Computed values

At the r2SCAN-D4//PBE0-D3(BJ) level, the gas-phase reaction SiH2Me2 + H2O → SiHMe2(OH) + H2 shows a ΔH_298K for the reaction of -91.0 kJ/mol.
According to r2SCAN-D4//ωB97X-D3(BJ), the gas-phase addition reaction of WOCl4 with BCl3 giving W(BCl2O)Cl5 (remark: not checked against measurements) has a 298 K reaction enthalpy of -36.2 kJ/mol.
According to CCSD(T)//PBE0-D3(BJ), the gas-phase reaction RuCl3 + SiH4 → RuHCl2 + SiH3Cl (remark: not checked against measurements; the program warned about an electronic state) has a ΔH_298K for the reaction of -88.1 kJ/mol.
At the optB88-vdW//PBE0-D3(BJ) level, the gas-phase reaction SiI3OC(CH3)(CHC(CH3)(O)) → SiIOC(CH3)(CHC(CH3)(O)) + I2 (remark: not checked against measurements) shows a ΔH_298K of reaction of 160.7 kJ/mol.
At the ωB97M-V//PBE0-D3(BJ) level, the gas-phase reaction ReO3Me + NH3 → ReO3(NH2) + CH4 (remark: not checked against measurements) shows a ΔH_298K for the reaction of -35.9 kJ/mol, a ΔrG (298 K, 1 bar) of -37 kJ/mol, a ΔrG (500 K, 1 bar) of -38 kJ/mol and a ΔrG (700 K, 1 bar) of -38 kJ/mol.
According to PW6B95-D3(BJ)//ωB97X-D3(BJ), the gas-phase reaction CoCp(CO) + Si(OH)(CH3)(OSiH3)2 → CoH(OSi(CH3)(OSiH3)2)Cp(CO) (second reactant: a molecular model of a silanol beside a methyl; surface modeled: a low-k organosilicate) (remark: not checked against measurements) has a 298 K reaction enthalpy of 20.6 kJ/mol.
At the CCSD(T)//ωB97X-D3(BJ) level, gas-phase H2O activation by Co(CO)3 through oxidative addition to yield CoH(OH)(CO)3 (remark: the same calculation in ωB97M-V missed its lab check on transition metals' reaction enthalpies; a large T1 diagnostic) shows a 298 K reaction enthalpy of 7.2 kJ/mol.
At the optB88-vdW//PBE0-D3(BJ) level, the gas-phase reaction CF2CCHCCF → CF2CCCCF + H shows a ΔH_298K of reaction of 320.7 kJ/mol.